Computed values

We ran rev-vdW-DF2 on adsorbed cyclic CCHCHCHCH on the TiN(100) surface exposing both N and Ti and found that its shortest C-Ti distance (adsorbate C, surface Ti) is 2.14 Å, its longest intra-adsorbate C-C bond length is 1.44 Å and its maximum C-H bond length within the adsorbate is 1.10 Å.